Computed values

Rb$_{3}$ScBr$_{6}$ (#14) by r2SCAN+rVV10 → stabilisation energy of the self-trapped hole relative to the delocalised hole 0.73 eV, self-trapped hole (STH) level above E$_{v}$ 2.22 eV